DFT results

[r²SCAN+rVV10] BaLaAg₂Sb₂ (P3̄m1, no. 164): La quadrupolar coupling constant CQ (absolute value) = 7.08 MHz, highest La NQR frequency = 1.52 MHz, zz component of the Ag electric-field-gradient tensor in its principal axis system = 12.0 ×10²¹ V/m², EFG asymmetry parameter η at the Ag site = 0.00, zz component of the Sb electric-field-gradient tensor in its principal axis system = -11.9 ×10²¹ V/m², EFG asymmetry parameter η at the Sb site = 0.00